DFT results

Within r2SCAN+rVV10//rev-vdW-DF2, RhH(CO)₄* dissociation to Rh(CO)₄* + H* on CO/Rh(111) with 6.0 CO species/nm² (slab cell with a surface area of 1.01 nm²) (remark: the same calculation in rev-vdW-DF2 missed its lab check on clean surfaces' barriers; a ligand is bound by another atom than usual; an adsorbed state may be short-lived; it may split as it lands; the layer rearranges into a higher form than its reference, and a lower one may exist; the slab's lower magnetic state isn't used) is found to have a transition-state energy relative to the adsorbed reactant of 0.19 eV.

an intact Al-O bond near the interface of a-Al₂O₃ on SnO(001) (0.4 Å into the amorphous Al2O3 from interface 1, total charge 0, reaction: Al-O + HF → Al-F + H-O) was studied in HISS (remark: one path at one site in one model; the bonds that change differ from those named; an end point may not be fully relaxed; may include a change elsewhere in the stack; the path dips below its start; not checked against measurements), where its energy of reaction (final minus initial state) equals -1.01 eV.

Within DFT (PBEsol), the band of the Si-O stretch of O bonded to Hf and Si (mixed with the Hf-O stretch of O bonded to Hf and Si; one mode per cell) at the reacting site before the step O-Hf(OMe)3* + H2S → O-Hf(OMe)2(SH)* + MeOH (earlier: Hf(OMe)4 monomer binds at O-H and loses OMe as MeOH) on (101) surface of α-cristobalite SiO₂ with 4.9 Q³ silanols/nm² (1.6 nm² per periodic cell) (remark: not checked against measurements) is found to have an integrated IR absorption intensity per cell, polarised along the surface normal of 460 km/mol.

Within DFT (r2SCAN), an O atom (bonded to 4 Zn; 3.84 Å from the defect) at an O vacancy with one H 2.1 Å away (charge -1; as H on metal; the missing O was bonded to 1 Ga and 2 Zn; the metals nearest to the vacant site are Ga at 1.5 Å, Zn at 1.6 Å, Zn at 1.9 Å, Ga at 3.3 Å and Zn at 3.4 Å) in amorphous In-Ga-Zn oxide (In:Ga:Zn = 1:1:4) (remark: such values missed their lab check; a learned potential made the glass; it may ionize in a larger cell; metals trap two of the electrons, and in HSE06 such forms are almost never as stable as charge +1) is found to have a C_Q (e²qQ/h) of ¹⁷O of -1.32 MHz and a quadrupolar asymmetry of 0.68.

The O atom (of those within 4 Å) whose 1s level changes most at an O vacancy (charge 0) in amorphous Ga-Zn mixed oxide with a molar Ga-to-Zn ratio of 1:1 was studied in DFT (r2SCAN) (remark: such values missed their lab check; a learned potential made the glass; some sites include a lasting rearrangement of the glass), where its average absolute ¹⁷O quadrupole coupling constant C_Q for 32 sites equals 4.23 MHz, its minimum magnitude of the ¹⁷O quadrupolar coupling constant C_Q over 32 sites equals 1.46 MHz, its highest absolute value of C_Q(¹⁷O) across 32 sites equals 6.36 MHz, its SD (1σ) of abs(C_Q) for ¹⁷O over 32 sites equals 1.45 MHz, its ¹⁷O C_Q magnitude (mean of the 10 sites with 2 Ga and 1 Zn neighbors) equals 5.08 MHz and its ¹⁷O C_Q magnitude (mean of the 6 sites with 2 Ga and 2 Zn neighbors) equals 2.33 MHz.

near-interface O interstitial in the m-HfO₂(001)/a-SiO₂ stack (2.1 Å into the monoclinic HfO2 from interface 1, bonded to 1 O at charge +2, bonded to 1 Hf + 2 Si at charge -2) was studied in HISS (remark: one site in one model; includes a wider rearrangement of the stack; the defect moves or rebonds away from this site; not converged with the cell's size; its depth differs with its charge; the same calculation in HSE06 missed its lab check), where its effective U for charge state +1 equals -1.31 eV and its effective U for charge state 0 equals 1.57 eV.

Within rev-vdW-DF2, a WS₂ multilayer of 6 layers stacked AbA CaC AbA BcB AbA BcB (site order: bottom to top, uppercase = anion) (remark: not checked against measurements) is found to have a change in average atomic-site electrostatic potential from layer 1 to layer 2 (numbered from the bottom up) of 68.4 mV, a change in average atomic-site electrostatic potential from layer 2 to layer 3 (numbered from the bottom up) of -60.6 mV, a change in average atomic-site electrostatic potential from layer 3 to layer 4 (numbered from the bottom up) of -60.3 mV, a change in average atomic-site electrostatic potential from layer 4 to layer 5 (numbered from the bottom up) of 59.8 mV and a change in average atomic-site electrostatic potential from layer 5 to layer 6 (numbered from the bottom up) of -68.4 mV.

Within DFT (PBEsol), Co at the grain boundary of a Σ7 (321)[1̄11] symmetric tilt bicrystal of fcc Ir (substitutional at Ir site, 3.62 solute atoms/nm²) is found to have a μ(Co solute) of 1.30 Bohr magnetons.

the aqueous cleavage of the Ti-O bond of Ti(OH)2F-OTi(OH)3 (a cluster model of TiO2) by H3PO4 (3 further explicit waters, etchant at 1 mol/L, a path on which the metal first binds the new group) was studied in r2SCAN-D4/SMD//B3LYP-D4 (remark: this method missed its lab check; includes the metal's uptake of water; the metal may hold too few waters; forms with a further bridge, which can be much lower, were left out), where its reactant-complex free energy at 25 °C, referenced to the free reactants equals -38.2 kJ mol⁻¹, its ΔG of TS1 for Ti-O bond formation at 25 °C with respect to the separate reactants equals -18.9 kJ mol⁻¹, its free energy of intermediate 1 (bond not yet cleaved, new ligand other than water bound to the metal) at 25 °C with respect to the separated reactants equals -57.5 kJ mol⁻¹, its relative Gibbs energy of TS2 (2 H transfers, 25 °C, separated reactants = 0) equals -19.7 kJ mol⁻¹, its ΔG(separated reactants → Int2) at 25 °C, with the bond still intact and a new ligand other than water on the metal equals -37.7 kJ mol⁻¹ and its free energy of the product complex with respect to the isolated reactants at 25 °C equals -18.7 kJ mol⁻¹.

Within LAK on r2SCAN geometries, an O atom (bonded to 3 In and 1 Zn; 1.79 Å from the defect) at interstitial H (charge +1; as a hydroxyl; nearest metals In at 2.3 Å, In at 2.5 Å, In at 2.6 Å, Zn at 2.7 Å and In at 2.8 Å) in amorphous InGaZnO_x (In/Ga/Zn molar ratio 3/2/1) (remark: such values missed their lab check; a learned potential made the glass) is found to have a C_Q (e²qQ/h) of ¹⁷O of 2.61 MHz.

Within hybrid DFT (HSE06), Ge on Si's site next to S on Si's site in diamond cubic Si [Fd-3m] (net spin 0 μB at charge +2 and 1 μB at charge +1) (remark: such energies were too low in their lab check) is found to have a vertical optical emission energy, conduction band to defect, charge +2 before capture of 0.56 eV, an E_opt (vertical), electron photoionization to the conduction band from charge +1 of 0.78 eV, a vertical luminescence energy for valence-band hole capture, initial defect charge +1 of 0.36 eV and an E_opt (vertical), hole photoionization to the valence band from charge +2 of 0.58 eV.

Within HSE06 on r2SCAN geometries, an O atom (bonded to 2 In and 1 Ga; 3.87 Å from the defect) (the higher in coupling of 2 such) at interstitial H (charge +1; as a hydroxyl; nearest metals In at 2.5 Å, In at 2.6 Å, In at 2.7 Å, In at 2.7 Å and Ga at 3.2 Å) in amorphous In-Ga mixed oxide with a molar In-to-Ga ratio of 2:1 (remark: such values missed their lab check; a learned potential made the glass; the sign means little, as η is near 1) is found to have a C_Q (e²qQ/h) of ¹⁷O of 4.54 MHz.

The complex formed by a Sn dopant on a Hf site and a Sn dopant on a Hf site in baddeleyite-type hafnium oxide (charge -1, spin 1/2, about C1 symmetry, nucleus: O with 2 Sn at 2.05 to 2.43 Å and 2 Hf at 2.16 to 2.22 Å, 2.43 Å from the atom with the most spin) was studied in PBEsol on HSE06 geometries (remark: this charge is never the stable one), where its Fermi contact hyperfine coupling a_iso of ¹⁷O equals -76.1 MHz, its ¹⁷O dipolar hyperfine coupling T (A∥ = a_iso + 2T) equals -4.73 MHz, its ¹⁷O quadrupole coupling constant equals -3.46 MHz and its spin density integrated over the atom's Voronoi cell equals 0.052 electrons.

polar o-Hf₀.₂₅Zr₀.₇₅O₂ with 3.12% of the cations replaced by Si (zero stress, single Zr₂₄Hf₇SiO₆₄ SQS, homogeneous polarization switching via the tetragonal phase) was studied in r2SCAN+rVV10, where its volume per cation site at the transition state equals 33.80 Å3 and its calculated E_gap (at the transition state) equals 4.55 eV.

V_O near the SiO₂/polar-face 4H-SiC interface (model 3) (depth 2.7 Å from interface 1 into amorphous SiO₂, 4H-SiC Si face (0001), site bonded to 2 Si) was studied in hybrid DFT (HSE06) (remark: one site in one model), where its net spin moment of the cell at charge +2 equals 0.00 Bohr magnetons and its shortest Si-Si distance across the vacancy in charge state +2 equals 4.46 Å.

Si_Ti-doped cubic SrTiO₃ (Pm-3m) at 6.25% Ti-site occupancy (1.0×10^21 cm^-3) (periodically repeated neutral dopants, lattice constants fixed at the undoped r2SCAN values) was studied in DFT (r2SCAN) (remark: not checked against measurements), where its mean Δa/a0 (free cell) equals -0.402 %, its doping-induced linear strain coefficient β (ε = βN) equals -3.84 Å3 and its calculated band gap change due to dopant-induced lattice strain alone equals 0.027 eV.